Simulation summary

At the DFT (PBEsol) level, the (010) surface of Mg2NiGa3 (Cmcm) (8.5 Å film) shows a work function φ of 3.94 eV.